{"formula": "complex between the products Co(OOH)(CO)3 and CH3CHCH2 of the gas-phase Co(CH2CHCH2)(CO)3 + H2O2 protolysis", "case": "S = 0", "xc": "PBE0-D3(BJ)//ωB97X-D3(BJ)", "remark": "not checked against measurements", "enthalpy at 298 K with respect to the infinitely separated reactants [kJ mol⁻¹]": 2.8}
{"formula": "product complex of the gas-phase ligand exchange Mo(N(CH3)2)4 + AlCl3 → Mo(N(CH3)2)3Cl + Al(N(CH3)2)Cl2", "case": "S = 0", "xc": "PW6B95-D3(BJ)//ωB97X-D3(BJ) (ωB97X-V for some structures)", "remark": "not checked against measurements; spin-contaminated", "enthalpy at 298 K with respect to the infinitely separated reactants [kJ mol⁻¹]": -183.8}